DFT results

DFT-PBE run on Ga3AlAs4 (P3m1), (11-20) surface, 10.1 Å film finished: ionization potential = 5.19 eV